Simulation summary

MnNi6Ge (manganese nickel germanide) (P4/mmm, No. 123), element: Ni, temperature: 1200, vacancies: 2
functional: PET-OMat, by classical dynamics
log10 of Ni's tracer diffusion coefficient (or its upper limit) at 1200 K with 2% of its sites empty, in dynamics under a universal potential: -7.46 cm²/s
activation energy of Ni's diffusion with 2% of its sites empty, in dynamics under a universal potential: 1.05 eV